Calculated properties

According to rev-vdW-DF2, Rh(CH2CHCH2)(CO)2 adsorbed on Si-terminated RhSi(011) (MnP type, axes b < a < c) carrying 20.2 preadsorbed Rh per nm² (1.58 nm² cell) (remark: an adsorbed state may be short-lived; it may split as it lands) has a shortest Rh-Rh bond length at the adsorbate/surface interface of 2.62 angstrom, a closest C(ads)–Rh(surf) contact of 1.97 angstrom, a closest O(ads)–Rh(surf) contact of 2.16 angstrom, a d_max(Rh-C) within the adsorbate of 2.29 angstrom, a r_max(C–C), adsorbate-internal bonds of 1.46 angstrom and a d_max(C-O) within the adsorbate of 1.25 angstrom. At the rev-vdW-DF2 level, Rh(CH2CHCH2)3 on CO/Rh(211) at a precoverage of 7.3 CO/nm² (1.78 nm² cell) (remark: an adsorbed state may be short-lived) shows a shortest Rh-Rh bond length at the adsorbate/surface interface of 2.68 angstrom, a closest C(ads)–Rh(surf) contact of 2.10 angstrom, a d_max(Rh-C) within the adsorbate of 2.28 angstrom and a r_max(C–C), adsorbate-internal bonds of 1.47 angstrom.